Calculated properties

| Crystal | Symmetry | Case | Method | Volume per atom [Å^3/atom] |
|---|---|---|---|---|
| Sn2SSeTe2 | P3m1 | -2% biaxial strain in the (0001) plane | optB86b-vdW | 27.3 |
| K$_{2}$O$_{8}$PbSe$_{2}$ | R$\bar{3}$m | - | r²SCAN+rVV10 | 14.9 |